First-principles data

vdW-DF-cx predicts that an orthorhombic PtNiZn₂(110) slab (Pmmm) (6.4 Å film) has a DOS near EF (about ±0.2 eV) of 0.490 states/eV per atom. DFT (PBE) predicts that a trigonal Re₂Cr(0001) slab (P-3m1) (19.7 Å film) (remark: doubtful) has a DOS near EF (about ±0.2 eV) of 1.088 states/eV per atom. PBE+D3(BJ) predicts that an atomically thin sheet of monoclinic MoReS₂Se₂ (Cm) (1 layer) has a DOS near EF (about ±0.2 eV) of 0.482 states/eV per atom. r2SCAN meta-GGA gives an anti-CdCl2-type Y₂C(11-20) slab (5.4 Å film) a DOS near EF (about ±0.2 eV) of 0.976 states/eV per atom. DFT (PBE) predicts that a slab cut parallel to the (11-20) plane of NbB₂ (about 9 Å thick, with W for the outermost Nb) has a DOS near EF (about ±0.2 eV) of 0.391 states/eV per atom. r2SCAN meta-GGA gives a tetragonal YRh₂Ge₂(100) slab (I4/mmm) (8.2 Å film) a DOS near EF (about ±0.2 eV) of 0.537 states/eV per atom. rev-vdW-DF2 gives a sheet of NbZrS2Te2 (P2/m) (2 layers) (remark: doubtful: the k-mesh, or the interpolation on it, may be too coarse) a DOS near EF (about ±0.2 eV) of 0.574 states/eV per atom. DFT (PBEsol) predicts that a TiN(001) slab (10.6 Å film) has a DOS near EF (about ±0.2 eV) of 0.430 states/eV per atom. r2SCAN meta-GGA predicts that a rhombohedral TlIn(11-20) slab (R-3m) (8.7 Å film) has a DOS near EF (about ±0.2 eV) of 0.536 states/eV per atom. r2SCAN meta-GGA gives a monoclinic ordered HfGe₀.₅Si₁.₅(100) slab (C2) (8.8 Å film) a DOS near EF (about ±0.2 eV) of 0.386 states/eV per atom. r2SCAN meta-GGA predicts that a FeB-type HfSi(100) slab (6.8 Å film) has a DOS near EF (about ±0.2 eV) of 0.399 states/eV per atom. DFT (PBE) gives a hexagonal Ni₆MoSi₆(10-11) slab (P6/mmm) (7.4 Å film) a DOS near EF (about ±0.2 eV) of 0.622 states/eV per atom.